{"compound": "hafnia", "space_group": "Pca2_1", "system": "magnesium–zirconium complex (Mg_Hf–Zr_Hf)", "method": "HSE06", "remark": "the host may rearrange around Mg_Hf–Zr_Hf(+1)", "total magnetization for charge state q = +1 [μB]": 1}